First-principles data

Q: What does r2SCAN + T-matrix and Boltzmann transport give for the Ni_C defect in 4H-carborundum (4H polytype, quasi-cubic (k) C site, neutral, 1e20 defects/cm³) (remark: this method missed its lab check)?
A: The mean phonon-defect scattering rate at 2 THz (mass perturbation only) is 0.22 ns⁻¹, the mean phonon-defect scattering rate at 3 THz (mass perturbation only) is 1.3 ns⁻¹, the mean phonon-defect scattering rate at 4 THz (mass perturbation only) is 5.6 ns⁻¹, the mean phonon-defect scattering rate at 6 THz (mass perturbation only) is 76 ns⁻¹, the mean phonon-defect scattering rate at 8 THz (mass perturbation only) is 130 ns⁻¹ and the mean phonon-defect scattering rate at 12 THz (mass perturbation only) is 53 ns⁻¹.